Simulation summary

LiMg2InTe4 (I-42m)
functional: PBEsol, with HSE06's band energies
relative contribution of acoustic phonons to the resistivity for conduction electrons, to the nearest 5 per cent: 5 %
electron transport relaxation time τe: 26 fs
μn from full matrix elements, maximum over axes: 120 cm2/V·s
thermopower magnitude at an electron density of 10¹⁸ cm⁻³ from the same model: 360 uV/K
m*_DOS (electrons, HSE06 bands): 0.44 mₑ
basal-plane electron mobility (tetragonal, trigonal or hexagonal crystal): 120 cm2/V·s

cubic spinel CdIn₂O₄
functional: PBEsol, with HSE06's band energies
relative contribution of acoustic phonons to the resistivity for conduction electrons, to the nearest 5 per cent: 0.00 %
electron transport relaxation time τe: 51 fs
μn from full matrix elements, maximum over axes: 380 cm2/V·s
thermopower magnitude at an electron density of 10¹⁸ cm⁻³ from the same model: 260 uV/K
m*_DOS (electrons, HSE06 bands): 0.23 mₑ
μ(m*_DOS/m0)^(3/2) for electrons: 41 cm2/V·s

chalcopyrite CuAlSe2 (I-42d)
functional: PBEsol, with HSE06's band energies
relative contribution of acoustic phonons to the resistivity for conduction electrons, to the nearest 5 per cent: 0.00 %
electron transport relaxation time τe: 100 fs
μn from full matrix elements, maximum over axes: 1100 cm2/V·s
thermopower magnitude at an electron density of 10¹⁸ cm⁻³ from the same model: 230 uV/K
m*_DOS (electrons, HSE06 bands): 0.16 mₑ
basal-plane electron mobility (tetragonal, trigonal or hexagonal crystal): 1000 cm2/V·s

Cd2SeS (I-42d), carriers: both
functional: PBEsol, with HSE06's band energies
relative contribution of acoustic phonons to the resistivity for conduction electrons, to the nearest 5 per cent: 0.00 %
m*_DOS (electrons, HSE06 bands): 0.14 mₑ
mobility of holes along the most favourable axis, computed using full matrix elements: 45 cm2/V·s
hole mobility perpendicular to the c axis in a tetragonal, trigonal or hexagonal crystal: 42 cm2/V·s
μh along c (tetragonal, trigonal or hexagonal): 45 cm2/V·s
p-type weighted mobility μp(md*/m0)^(3/2): 40 cm2/V·s